Simulation summary

Sn7Si [R3m, #160], biaxial ε_∥ = +0.75%, (11-20) plane; r2SCAN; lattice strain perpendicular to the (11-20) planes -0.445 %
CsCaCl3 [P4/mbm, #127]; LDA; volume per atom 28.8 Å3/atom
RuW2N3 [Cm, #8]; PBEsol (remark: without LO-TO splitting); highest phonon wavenumber at q = 0 (without LO–TO splitting) 720 cm-1
Cd3BeS3Te [R3m, #160]; LC-ωPBE; volume per atom 23.5 Å3/atom
cubic BaFeO3 [Pm-3m], at 6 GPa; HSE06; calculated band gap E_g 0.00 eV
CuAuSn [R-3m], on the lattice of CuInSn; WC; DOS near E_F (about ±0.2 eV) 0.395 states/eV per atom
ZrNbCSi [P-3m1], on the lattice of ZrNbCGe; PBEsol; DOS near E_F (about ±0.2 eV) 0.382 states/eV per atom
KRbLaYTe4 [P2/m, #10]; MACE-MPA-0 (machine-learned potential); volume per atom 39.2 Å3/atom